[a mean-field microkinetic model on RPBE//rev-vdW-DF2 (worse than guessing on published processes)] thermal ALD of Ru on Ru(0001) from Ru(Me-amd)2(CO)2, then AlH3(N(CH3)3), doses: 10 Pa for 2 s then 100 Pa for 10 s, with 5 s purges, Me-amd: N,N'-dimethylacetamidinate (remark: this model missed its lab check; the model has no sink for the precursor's carbon, so any that stays limits growth; the cycles deposit an excess of the co-reactant's metal, with solid RuAl2 favoured; the co-reactant alone keeps depositing its own metal): net GPC (Ru, 200 °C) = 0.00 atoms/nm²
[a mean-field microkinetic model on RPBE//rev-vdW-DF2 (worse than guessing on published processes)] thermal ALD of RuSi on Ru/Si-terminated CsCl-type RuSi(110) from Ru(Me-amd)2(CO)2, then SiH3N(CH3)2, doses: 10 Pa for 2 s then 100 Pa for 10 s, with 5 s purges, Me-amd: N,N'-dimethylacetamidinate (remark: this model missed its lab check; growth from the precursor alone may be false; the model has no sink for the precursor's carbon, so any that stays limits growth; no growth of RuSi, with solid C favoured; that may be false, as this functional puts deposition too far uphill; not yet steady): net GPC (Ru, 200 °C) = 0.00 atoms/nm², net GPC (Si, 200 °C) = 0.00 atoms/nm²